Computed values

Sr2PdGa3 in P-6m2 was studied in PBEsol+DMFT, where its largest lasting moment of a d shell in the paramagnet equals 0.000 μB, its largest instantaneous moment of a d shell equals 0.609 μB and its mass enhancement of the quasiparticles equals 1.002. Within PBEsol+DMFT, TiVTaS6 in P3m1 is found to have a largest lasting moment of a d shell in the paramagnet of 0.795 μB, a largest instantaneous moment of a d shell of 1.940 μB and a mass enhancement of the quasiparticles of 1.600. CoSn2 in Fm-3m was studied in PBEsol+DMFT, where its largest lasting moment of a d shell in the paramagnet equals 0.122 μB, its largest instantaneous moment of a d shell equals 1.336 μB and its mass enhancement of the quasiparticles equals 1.246. Within PBEsol+DMFT, MnCu4In in F-43m (+2% uniaxial strain along [110]) is found to have a largest lasting moment of a d shell in the paramagnet of 3.737 μB and a largest instantaneous moment of a d shell of 3.835 μB. Mo3Nb in Cmcm was studied in PBEsol+DMFT, where its largest lasting moment of a d shell in the paramagnet equals 0.078 μB, its largest instantaneous moment of a d shell equals 1.758 μB and its mass enhancement of the quasiparticles equals 1.100. Within PBEsol+DMFT, TaNbCN in P63mc is found to have a largest lasting moment of a d shell in the paramagnet of 0.069 μB, a largest instantaneous moment of a d shell of 1.643 μB and a mass enhancement of the quasiparticles of 1.046. Mn2Co3In in Cmmm was studied in PBEsol+DMFT, where its largest lasting moment of a d shell in the paramagnet equals 3.519 μB and its largest instantaneous moment of a d shell equals 3.684 μB. MgPdGa in P-6m2 was studied in PBEsol+DMFT, where its largest lasting moment of a d shell in the paramagnet equals 0.010 μB, its largest instantaneous moment of a d shell equals 0.627 μB and its mass enhancement of the quasiparticles equals 1.006. Mn3Ni in Pm-3m was studied in PBEsol+DMFT (remark: doubtful: the result may owe much to the strain of another method's geometry), where its largest lasting moment of a d shell in the paramagnet equals 0.797 μB, its largest instantaneous moment of a d shell equals 2.186 μB and its mass enhancement of the quasiparticles equals 1.996. calcium titanium oxide in R-3 was studied in PBEsol+DMFT, where its largest lasting moment of a d shell in the paramagnet equals 0.000 μB and its largest instantaneous moment of a d shell equals 1.164 μB. Ca2Rh3As in R-3m was studied in PBEsol+DMFT, where its largest lasting moment of a d shell in the paramagnet equals 0.058 μB, its largest instantaneous moment of a d shell equals 1.089 μB and its mass enhancement of the quasiparticles equals 1.120. Within PBEsol+DMFT, Co2Al5 in C2/m is found to have a largest lasting moment of a d shell in the paramagnet of 0.095 μB, a largest instantaneous moment of a d shell of 1.345 μB and a mass enhancement of the quasiparticles of 1.198. LaRhTe in F-43m (on the lattice of ScRhTe) was studied in PBEsol+DMFT, where its largest lasting moment of a d shell in the paramagnet equals 0.035 μB and its largest instantaneous moment of a d shell equals 1.122 μB. Within PBEsol+DMFT, LaMn2AlGaB in P4mm is found to have a largest lasting moment of a d shell in the paramagnet of 1.200 μB, a largest instantaneous moment of a d shell of 2.224 μB and a mass enhancement of the quasiparticles of 2.649. LuCoPO in P4/nmm was studied in PBEsol+DMFT, where its largest lasting moment of a d shell in the paramagnet equals 0.262 μB, its largest instantaneous moment of a d shell equals 1.396 μB and its mass enhancement of the quasiparticles equals 1.478. 3R-molybdenum disulphide (+2% uniaxial strain along [1-100]) was studied in PBEsol+DMFT, where its largest lasting moment of a d shell in the paramagnet equals 0.015 μB and its largest instantaneous moment of a d shell equals 1.722 μB. Within PBEsol+DMFT, NiAlP in F-43m is found to have a largest lasting moment of a d shell in the paramagnet of 0.000 μB, a largest instantaneous moment of a d shell of 0.938 μB and a mass enhancement of the quasiparticles of 1.075. VNb2W3 in P4/mmm was studied in PBEsol+DMFT, where its largest lasting moment of a d shell in the paramagnet equals 0.132 μB, its largest instantaneous moment of a d shell equals 1.784 μB and its mass enhancement of the quasiparticles equals 1.067. TaMn4Os in F-43m was studied in PBEsol+DMFT, where its largest lasting moment of a d shell in the paramagnet equals 0.458 μB, its largest instantaneous moment of a d shell equals 2.057 μB and its mass enhancement of the quasiparticles equals 1.426. Within PBEsol+DMFT, BaRh2GaP in Fmm2 is found to have a largest lasting moment of a d shell in the paramagnet of 0.036 μB, a largest instantaneous moment of a d shell of 1.169 μB and a mass enhancement of the quasiparticles of 1.053. Within PBEsol+DMFT, TaIrRhZn in I-4m2 (+0.75% uniaxial strain along [001]) is found to have a largest lasting moment of a d shell in the paramagnet of 0.022 μB, a largest instantaneous moment of a d shell of 1.188 μB and a mass enhancement of the quasiparticles of 1.029. 3R-MoSe2 in R3m was studied in PBEsol+DMFT, where its largest lasting moment of a d shell in the paramagnet equals 0.000 μB and its largest instantaneous moment of a d shell equals 1.750 μB. Within PBEsol+DMFT, Co8Al3C in P422 is found to have a largest lasting moment of a d shell in the paramagnet of 0.556 μB, a largest instantaneous moment of a d shell of 1.499 μB and a mass enhancement of the quasiparticles of 1.992. Within PBEsol+DMFT, copper metasilicate in Pmma (-0.5% biaxial strain in the (001) plane) (remark: not the ground state) is found to have a largest lasting moment of a d shell in the paramagnet of 0.855 μB and a largest instantaneous moment of a d shell of 0.936 μB.